DFT results

Formula, Symmetry, Case, Theory, Remark, Result
ordered MgS₀.₅Se₀.₂₅Te₀.₂₅, P3m1, -, PBE, -, ΔHf -1.2 eV per atom
LuHg, Pm3̄m, in the LuAu lattice, PBE, -, K0 113 GPa
HfSn2GeO8, Cmm2, -, GW (G0W0 from PBEsol), -, computed smallest direct gap 3.534 eV
Na₄MgAg, I422, -, PET-OMAD-S (machine-learned potential), -, volume 29 Å³/atom
VS₂ (vanadium(IV) sulfide), -, "two-dimensional crystal, in the TaS₂ lattice", PET-OMat-S (machine-learned potential), without LO-TO splitting, highest phonon wavenumber at q = 0 (without LO–TO splitting) 355 cm^-1
ZrNF (zirconium nitride fluoride), F4̄3m, uniaxially strained by +1% along [001], GW (G0W0 from PBE), -, computed smallest direct gap 4.893 eV
SnSi2O6, C222, -, PBE, -, computed smallest direct gap 3.379 eV
KLaSn2O6, P4/mmm, +1.6% biaxial strain in the (001) plane, HSE06, -, computed energy band gap 2.9 eV